DFT results

Task: estimate the SevenNet-l3i5+D3(BJ) (machine-learned potential) result for MgZn$_2$O$_3$ (Cmc2$_1$, no. 36) (Cmc21 site ordering, fraction of unlike pairs = 44%).
Answer: energy per atom referenced to the Cmc21-ordered phase with 33% unlike pairs -1.041 meV atom⁻¹